Computed values

LC-ωPBE-D3(BJ)/SMD//B3LYP-D4 run on transformation of NH2OH plus Si(OH)(SiH3)3 into Si(OH)(ONH2)(SiH3)2 plus SiH4 under aqueous conditions, undissociated molecules at 1 mol/L in pure water, no explicit solvent (remark: checked against only a few measurements) finished: ΔrG(25 °C) = -75.7 kJ mol⁻¹
rev-vdW-DF2 run on (0001) surface of β-Si3N4 bearing 6.0 NH2 and 6.0 NH per square nanometer, band of the C-C stretch of CH3 bonded to C (mixed with the rock of CH3 bonded to C; one mode per cell) at the reacting site after the step N-H* + Hf(NEtMe)4 → N-Hf(NEtMe)3* + HNEtMe, 1.5 nm² cell (remark: not checked against measurements; the product may have lower forms) finished: absolute IR intensity A per cell (E-field perpendicular to the surface) = 1.3 km/mol
PBE0-D3(BJ)//ωB97X-D3(BJ) run on ionizing collision of an electron with a free MoOClBr molecule producing MoClBr + O⁺ + 2e (remark: not checked against measurements) finished: thermochemical onset at 0 K = 20.26 eV
scalar-relativistic r2SCAN run on neutral B atom interacting with a neutral Sb atom in vacuum, lowest electronic state found, head-on collision, by centre-of-mass energy (remark: not checked against measurements) finished: apsis of the collision at 1 eV = 1.580 angstrom, apsis of the collision at 3 eV = 1.497 angstrom, apsis of the collision at 10 eV = 1.330 angstrom, apsis of the collision at 30 eV = 1.107 angstrom, apsis of the collision at 100 eV = 0.834 angstrom, apsis of the collision at 300 eV = 0.615 angstrom
r2SCAN+rVV10//rev-vdW-DF2 run on Ti(N(CH3)2)4 adsorbed on Si-terminated C54-TiSi2(111) precovered with 8.8 Cl per nm², 1.82 nm² cell (remark: the same calculation in rev-vdW-DF2 missed its lab check on clean surfaces; the surface itself rearranges; an adsorbed state may be short-lived; only a state on top of the layer, and a chemisorbed one may have been missed; may include a further rebuilding of the surface) finished: adsorption energy E_ads (negative = bound) = -0.71 eV
harmonic transition-state theory on optB88-vdW//rev-vdW-DF2 run on elementary step TaI2* + * → TaI* + I* on Al3Ta(110) with Al termination (remark: the same calculation in rev-vdW-DF2 missed its lab check on barriers) finished: log10(k1/s⁻¹), forward step, T = 200 °C = 5.3, log10(k1/s⁻¹), forward step, T = 300 °C = 6.5, log10(k1/s⁻¹), forward step, T = 400 °C = 7.3, log10 of the backward rate constant in site⁻¹ s⁻¹ at 300 °C and unit coverages = 10.9
transition-state theory on HSE06-D3(BJ)//r2SCAN+rVV10 run on amorphous SiO2 with 4.1×10¹⁴ OH/cm², reaction O-H* + Ta(NtBu)(NMe2)3 → O-Ta(NHtBu)(NMe2)3* (Ta(NtBu)(NMe2)3 = (tert-butylimido)tris(dimethylamido)tantalum), 1.45 nm² cell, gas at 10 Pa (remark: r2SCAN+rVV10 missed its lab check on sticking probabilities; no saddle was found; one patch of a glass that a learned potential made; the reference surface relaxed to a lower form; the slab has a lower form) finished: log10 of the site-normalized forward reaction rate in s⁻¹ at 250 °C, treating the reaction as irreversible = 4.1
DFT-r2SCAN run on BN (F-43m, no. 216), slip by 1/6[11-2] on the (111) plane, in the glide set, under 3% compressive strain along the plane's normal, counting the work against that constant stress finished: magnitude of the slip displacement vector = 1.474 angstrom
DFT-PBEsol run on rutile TiO2 supercell (8 formula units) containing 1 oxygen vacancy and 2 Ga substituting for Ti, lowest arrangement found, (001) film at -2% biaxial strain, space group P1 (remark: not checked against measurements) finished: computed energy gap = 2.04 eV
DFT-r2SCAN run on ZnO, Rh atom occupying a Zn lattice site, net spin 2 μB at charge +1 and 3 μB at charge 0 (remark: one vibration describes it poorly; such barriers missed their lab check, and real ones can be far lower) finished: classical activation energy for electron capture at charge +1, from the CC diagram = 0.34 eV
RPA@PBEsol//r2SCAN+rVV10 run on atomic H adsorbed on bare Mo(110), coverage 0.89 per nm² (remark: not checked against measurements) finished: adsorption energy (negative if bound) = -3.03 eV
DD-PBE0 on HSE06 geometries run on β-Ga2O3 (C2/m), interstitial O next to interstitial O, charge -1, spin 1/2, about Ci symmetry, nucleus: Ga with 6 O at 1.92 to 2.08 Å, 4.4 Å from the atom with the most spin, mean of 2 alike (remark: this charge is never the stable one) finished: ⁶⁹Ga quadrupolar coupling constant CQ = 10.9 MHz, spin-up minus spin-down electron count in the atom's Voronoi cell = 0.001 electrons
one-shot HSE06 on r2SCAN+rVV10 orbitals and geometries run on a free-standing (101) film of 6 cation layers cut from tetragonal (P42/nmc) HfO2, indexed on a 3.6 × 3.6 × 5.2 Å cell, bare, doped with 1 N for O and 1 F for O per 45 Å² cell, dopants in the outermost cation layer (remark: not checked against measurements; the doped film is only metastable; the k-mesh can miss a band edge) finished: IP (surface near the dopants) = 7.50 eV, VBM depth below the far-side vacuum level = 7.80 eV, depth of the conduction band minimum below the vacuum level of the face near the dopants = 1.69 eV, EEA at the face opposite the dopant side = 2.00 eV, computed energy gap (counting any surface states) = 5.80 eV
HSE06-D3//r2SCAN+rVV10 run on AlMe2Cl adsorbed on GaN(0001), with three F for every four top Ga atoms, coverage 0.95 per nm², reacted: split into AlC2H6 (on F and Ga) and Cl (on Ga), 1 Al-Cl bond opened (remark: not checked against measurements; the slab has an unscreened polarization field; counts from the monomer, though the vapour can be largely dimers; other products may be lower) finished: reaction energy for chemisorption from the gas, with reaction at the surface (negative = exothermic) = -4.21 eV
r2SCAN with semicore states run on amorphous InGaZnO4 with a low mass density of 5.53 g cm⁻³, In atom (bonded to 5 O at 2.09 to 2.42 Å), defect-free, quenched sample 2 (remark: such values missed their lab check, which had only other elements; a learned potential made the glass) finished: C_Q(¹¹⁵In) = -228 MHz
r2SCAN-D4//ωB97X-D3(BJ) run on gas-phase dissociative electron attachment e⁻ + BMe2(OH2) → BMe2⁻ + H2O (remark: not checked against measurements) finished: thermochemical onset at 0 K = 0.39 eV
scalar-relativistic Hartree-Fock run on an isolated pair of neutral Li atoms, lowest electronic state found, head-on collision, by centre-of-mass energy (remark: not checked against measurements) finished: apsis of the collision at 1 eV = 1.862 angstrom, apsis of the collision at 3 eV = 1.372 angstrom, apsis of the collision at 10 eV = 0.864 angstrom, apsis of the collision at 30 eV = 0.598 angstrom, apsis of the collision at 100 eV = 0.3695 angstrom, apsis of the collision at 300 eV = 0.1973 angstrom
rev-vdW-DF2 run on C6H6* → cyclo[CCHCHCHCHCH]* + H* on the Rh(111) surface finished: TS C···H distance (bond cleavage) = 1.72 angstrom, ν‡ (magnitude of the imaginary frequency, fixed slab) = 789 cm-1, net charge on the adsorbate at the saddle point (Bader partitioning) = -0.18 e, ΔE_ZPE‡ for the forward reaction = -0.18 eV
r2SCAN molecular dynamics run on bare HfN(100), recoil ejection of N from the surface, kick along the outward normal to the N atom, which has 5 N-Hf bonds to the surface and is outermost, 0.82 nm² cell at 0 K, one trajectory after a recoil of 9.171 eV finished: m(N) within the atomic spheres at t = 4.86 fs = 0.00 Bohr magnetons, m(N) within the atomic spheres at t = 10.07 fs = 0.00 Bohr magnetons, m(N) within the atomic spheres at t = 14.99 fs = 0.00 Bohr magnetons, m(N) within the atomic spheres at t = 22.26 fs = 0.36 Bohr magnetons, m(N) within the atomic spheres at t = 32.68 fs = 1.36 Bohr magnetons, m(N) within the atomic spheres at t = 45.15 fs = 1.61 Bohr magnetons
DFT-r2SCAN run on amorphous ternary oxide containing indium and gallium in a mole ratio of 3 to 1, O atom (bonded to 2 In and 1 Ga; 3.10 Å from the defect) at interstitial H (charge +1; as a hydroxyl; nearest metals Ga at 2.5 Å, In at 2.7 Å, Ga at 2.9 Å, Ga at 3.2 Å and In at 3.2 Å) (remark: not checked against measurements; a learned potential made the glass; without the cell's charged background, about 0.2 eV higher per unit of positive charge; with the core hole its sign may differ) finished: ΔEB(O 1s, initial state) with respect to the pristine-film O average = -0.03 eV, O 1s BE shift (initial state only, same atom, defective minus pristine) = 0.04 eV
r2SCAN+rVV10 run on (2×1)-reconstructed Si(100) carrying one F on every dimer atom, etch step (*Ge)2(*GeF)SiF + F(g) → (*Ge)2SiF2 + *GeF• (F• breaking the Si-Ge dimer bond, from the Si side; Ge in place of three of the site's Si neighbours), 1.18 nm² cell finished: product-state length of the new Si-F bond = 1.60 angstrom
r2SCAN+rVV10//rev-vdW-DF2 run on CH3C-covered N-terminated ε-TaN(10-11) surface, 1.12 nm² cell (remark: not checked against measurements; the surface itself rearranges; a forced packing, past saturation) finished: integral formation energy per adsorbate at 11.6 nm⁻², CH4(g)/H2(g) references = 2.75 eV
binary-encounter-Bethe (BEB) theory on Hartree-Fock orbitals with an ωB97M-V threshold run on gaseous SiMe3F, name: fluorotrimethylsilane (remark: not checked against measurements) finished: maximum total electron ionization cross section σ_max = 12.4 Å², electron energy at the peak of the ionisation cross section = 78 eV
DFT-PBEsol run on co-substituted orthorhombic HfO2 (space group Pbcn, No. 60) with cation-site occupancies of 3.12% La and 3.12% Gd and 1.56% of the O sublattice unoccupied to balance the charge, stress-free, one quasi-random Hf30LaGdO63 cell (remark: not checked against measurements) finished: E − E_Pca2_1 = 73.7 meV per formula unit
DFT-HSE06 run on sapphire (Al2O3), Os atom occupying an Al lattice site, net spin 2 μB at charge +3 and 3 μB at charge +2 finished: generalized coordinate change ΔQ, charge states +3/+2 = 1.10 amu^½ Å, largest atom displacement on changing charge state, +3/+2 = 0.11 angstrom
PBEsol on rescaled r2SCAN geometries run on PtAl2 (Fm-3m, no. 225), O at an interstitial site, most stable site, O next to 2 Al and 1 Pt, O taken from H2O with release of H2 (remark: not checked against measurements; a lower, broken-up form of the interstitial isn't counted) finished: heat of solution without zero-point correction = 1.09 eV, heat of solution with the ZPE correction calculated in r2SCAN = 0.87 eV
HISS run on interstitial H in amorphous In-Zn oxide (In:Zn = 2:1), 168-atom sample no. 3 (remark: a learned potential made the glass; not checked against measurements) finished: conduction band minimum minus the (+1/-1) transition level from the lowest formation energy over sites in each charge state (only the hydride included for -1) = -1.07 eV, energy separation EC − ET for the +1/-1 transition between the lowest-energy sites of the two charge states = -0.56 eV
r2SCAN ΔSCF on r2SCAN+rVV10 geometries run on bare TiN (100) substrate, O atom (bonded to 2 H, and to Ti of the surface) of intact adsorbed H2O, coverage 0.86 per nm² (remark: not checked against measurements) finished: O 1s binding energy shift relative to O bonded to 2 H in gas-phase H2O, with the work function of the adsorbate-free surface added = -2.93 eV, initial-state contribution to ΔCEBE(O 1s) w.r.t. O bonded to 2 H in an isolated H2O molecule, with the work function φ of the adsorbate-free slab added = 1.08 eV, screening contribution ΔE_scr to the O 1s XPS shift from O with 2 H nearest neighbours in H2O vapour, after adding the surface's pre-adsorption work function = -4.01 eV
DFT-HSE06 run on Ge, C at an interstitial site, in its lowest form at each charge finished: P_min (q = +1, EF at VBM), lowest principal value of the elastic dipole tensor Pij (P > 0 for expansion) = -2.4 eV, middle principal elastic dipole moment at charge +1, Fermi level at VBM (sign convention: positive expands the crystal) = 7.4 eV, P1 in the +1 charge state for EF = Ev (elastic dipole principal values ordered P1 ≥ P2 ≥ P3, positive for dilatation of the crystal) = 14.5 eV
binary-encounter-Bethe (BEB) theory on Hartree-Fock orbitals with an ωB97M-V threshold run on gaseous tBuCHO, name: 2,2-dimethylpropanal (remark: not checked against measurements) finished: electron energy at the peak of the ionisation cross section = 81 eV
DFT-r2SCAN run on a-In–Ga–Zn–O with cation ratio In:Ga:Zn = 5:1:3, O atom (bonded to 3 In; 3.86 Å from the defect) at an O vacancy holding one H (charge +1; as H on metal; the missing O was bonded to 3 In and 1 Zn; nearest metals In at 2.0 Å, In at 2.4 Å, In at 2.5 Å, Zn at 2.9 Å and In at 3.4 Å) (remark: not checked against measurements; a learned potential made the glass; the structure isn't a minimum in HSE06; without the cell's charged background, about 0.2 eV higher per unit of positive charge; with the core hole its sign may differ) finished: ΔEB(O 1s, initial state) with respect to the pristine-film O average = -0.26 eV, O 1s BE shift (initial state only, same atom, defective minus pristine) = -0.10 eV
RPBE//rev-vdW-DF2 run on Ni–ring bond cleavage in adsorbed Ni(cyclo[C(CHCH3)CHCHCHCH]) on Ni(111), giving Ni* and cyclo[C(CHCH3)CHCHCHCH]* finished: activation energy from the adsorbed reactant = 0.39 eV